Calculated properties

rev-vdW-DF2 gives HfZr<sub>2</sub>S<sub>5</sub>Te in P1, #1 (-2% biaxial strain in the (001) plane) a ΔE vs. the undeformed cell of 8.933 meV atom⁻¹ and a mean in-plane stress (negative in compression) of -2.969 GPa.